First-principles data

V₂HfP (space group Cmcm), neutral missing phosphorus atom, 24-atom cell | MS-B86bl | electronic density of states near the Fermi level (within about 0.4 eV) 0.711 states/eV per atom
Sn₂Pd₃S₂ (space group I2₁3), neutral native tin interstitial, 28-atom cell | PBEsol | electronic density of states near the Fermi level (within about 0.4 eV) 0.374 states/eV per atom
Sc₃CAs (space group Cmcm), neutral missing arsenic atom, 30-atom cell | r2SCAN+SOC | electronic density of states near the Fermi level (within about 0.4 eV) 0.737 states/eV per atom
Sc₄Y₂As₃Te₃ (space group P1̄) | rMS-RPBEl | electronic density of states near the Fermi level (within about 0.4 eV) 0.426 states/eV per atom